DFT results

compound  space group  system  functional  remark  result
Nb4V2Si5  Ibam  r2SCAN structure, axes c < a < b  r²SCAN+SOC + Boltzmann transport with a constant relaxation time  the same calculation in r2SCAN missed its lab check on Hall coefficients for a constant mean free path; a component's sign depends on the scattering that is assumed  ordinary weak-field Hall coefficient at 295 K (negative if electron-like) (field along a) -5.22 ×10⁻¹⁰ m³/C; ordinary weak-field Hall coefficient at 295 K (negative if electron-like) (field along b) -3.92 ×10⁻¹⁰ m³/C; ordinary weak-field Hall coefficient at 295 K (negative if electron-like) (field along c) -1.84 ×10⁻¹⁰ m³/C; ordinary weak-field Hall coefficient at 295 K (negative if electron-like) (averaged over directions) -3.66 ×10⁻¹⁰ m³/C
CrB-type tantalum monoboride  -  cell edges c, a, b in order of increasing length  r²SCAN + Boltzmann transport with electron-phonon scattering  this method missed its lab check on Hall coefficients for a constant mean free path  ordinary weak-field Hall coefficient at 295 K (negative if electron-like) (field along a) -5.59 ×10⁻¹⁰ m³/C; ordinary weak-field Hall coefficient at 295 K (negative if electron-like) (field along b) -3.42 ×10⁻¹⁰ m³/C; ordinary weak-field Hall coefficient at 295 K (negative if electron-like) (field along c) -8.49 ×10⁻¹⁰ m³/C; ordinary weak-field Hall coefficient at 295 K (negative if electron-like) (averaged over directions) -5.83 ×10⁻¹⁰ m³/C; phonon-limited Hall mobility at 295 K (from the means over directions) 66 cm²/(V s)